Computed values

crystal, space group, case, theory, result
orthorhombic Be1 Cd2 S1 Se2, #44, -, hybrid DFT (HSE06), theoretical Eg^dir 2.043 eV
orthorhombic Hf1 Mo2 Si2 Zr1, #31, -, hybrid DFT (HSE06), theoretical VBM–CBM gap 0.0 eV
LaCuSe, P4/nmm, -, DFT (r2SCAN), formation energy from the elements -0.9 eV per atom
orthorhombic Al1 Ga1 Se3, #36, "(010) biaxial strain, ε = +1.2%", HSE06+D3(BJ), theoretical Eg^dir 2.536 eV